Simulation summary

Compound  Case  Theory  Remark  ΔG⦵ at 25 °C [kJ/mol]
aqueous conversion of [Fe(OH)3(H2O)3] (distorted octahedral, sextet) to [Fe(OH)3(H2O)2] (trigonal bipyramidal, sextet)  balanced by liquid water  LC-ωPBE-D3(BJ)/SMD//B3LYP-D4 with no outer waters  not checked against measurements  -18.0